| Formula | Symmetry | System | Functional | Lowest Γ-point phonon frequency excluding acoustic modes (imaginary reported as negative) [1/cm] | Mean electronic dielectric constant ε_∞ | Orientationally averaged refractive index in the long-wavelength limit | Birefringence (n_e − n_o) |
|---|---|---|---|---|---|---|---|
| tetragonal FrRb2TaO4 | I-42m, No. 121 | (001) plane strained biaxially by +2% | r2SCAN+D3(BJ)-ATM | 28.69 | 2.709 | 1.646 | 0.007 |